DFT results

θ-TaN(11-20), 8.9 Å film | LDA (remark: doubtful: it includes the strain energy of another functional's geometry) | surface energy 3.58 J/m²
monoclinic cadmium zinc selenide (Cd3ZnSe4) (space group Cm, #8), (010) surface plane, 8.4 Å film | rSCAN | electron affinity 4.07 eV
trigonal Ge3Sn(10-10) (space group P-3m1, #164), 3.6 Å film, hydrogen-capped | PBE | ionization potential 4.72 eV
η-Hf3N2 (space group R-3m), neutral C interstitial, 35-atom cell | r2SCAN | density of states within about 0.4 eV of the Fermi level 0.280 states/eV per atom
rhombohedral indium gallium sulfide (InGaS2) (space group R3m, #160), ultrathin sheet, 1 layer | HSE06 | calculated smallest direct gap 3.078 eV
tetragonal La3YO4I4 (space group I4mm, #107) | PBE+D3(BJ) | mean electron effective mass 0.88 electron masses
monoclinic cadmium mercury zinc sulfide (CdHg2ZnS4) (space group Cm, #8) | MACE-MPA-0 (machine-learned potential) (remark: without LO-TO splitting) | highest zone-center phonon frequency 287 cm⁻¹
Na3As-type Na3P(0001), 8.8 Å film | PBE | calculated smallest direct gap 0.482 eV